{"formula": "an adatom of Cu on free-standing monolayer 2H-WSe2", "xc": "HSE06", "remark": "not checked against measurements", "binding energy of the free neutral atom to the sheet (positive if bound) [eV]": 0.57}
{"formula": "adatom of H on free-standing monolayer WS2 (2H) under 4% biaxial tension", "xc": "HSE06", "remark": "depends on the cell's size; the same atoms are lower as another defect; not checked against measurements", "binding energy of the free neutral atom to the sheet (positive if bound) [eV]": 0.62}